DFT results

orthorhombic KCO2H [Cmcm], biaxially strained by -1% in the (100) plane by PBEsol → harmonic mean of the directional hole effective masses 2.357 m_0, optical transition energy (median) 11.95 eV, E_strain 0.466 meV per atom, mean in-plane stress σ_∥ (positive = tensile) -0.333 GPa
monoclinic BaSrNb4O12 [P2/m] by PBEsol (remark: doubtful) → harmonic mean of the directional hole effective masses 1.728 m_0
LiIO3 [P63], +2% uniaxial strain along [0001], other dimensions held by LDA → harmonic mean of the directional hole effective masses 6.282 m_0, E_strain 1.033 meV per atom, uniaxial stress σ (positive in tension) 1.377 GPa
CsNa2SbSe4 [I-42m], -0.8% uniaxial strain along [100] by PBEsol+D3(BJ) → harmonic mean of the directional hole effective masses 1.692 m_0
monoclinic C8H8BrNS2 [P21] by r²SCAN+D3(BJ) (remark: doubtful) → harmonic mean of the directional hole effective masses 5.980 m_0
monoclinic Nb2Sn3S10 [C2/m], shear strain of +4.5% between the [010] and [100] directions by optB88-vdW (remark: doubtful) → harmonic mean of the directional hole effective masses 0.876 m_0
monoclinic K6H2ClF3 [Cm] by r2SCAN (remark: doubtful) → harmonic mean of the directional hole effective masses 6.561 m_0
tetragonal Ca2CuInO3S [P4/nmm] by r2SCAN → harmonic mean of the directional hole effective masses 1.195 m_0, optical transition energy (median) 6.772 eV
tetragonal CaC4O4 [I41/amd] by TM (remark: doubtful) → harmonic mean of the directional hole effective masses 3.132 m_0
C3I3As3 [R-3c], at 3 GPa by LDA → harmonic mean of the directional hole effective masses 0.637 m_0
rhombohedral Pb3SeO6 [R-3], with the lattice vectors of Ba3SeO6 by r2SCAN → harmonic mean of the directional hole effective masses 0.939 m_0
rhombohedral BaB2HfO6 [R-3] by rSCAN → harmonic mean of the directional hole effective masses 2.872 m_0